Computed values

| crystal | system | theory | La 6s character of the excess-electron orbital in the relaxed anion [%] | La 5d character of the excess-electron orbital in the relaxed anion [%] | portion of the geometry-optimised anion's extra-electron orbital falling outside the shells occupied in the free atoms [%] | RMS radius of the excess-electron orbital in the relaxed anion [angstrom] |
|---|---|---|---|---|---|---|
| gaseous La(NH2)(NMe2)2 | name: amidobis(dimethylamido)lanthanum | ωB97M-V//ωB97X-D3(BJ) | 44 | 17 | 36 | 3.5 |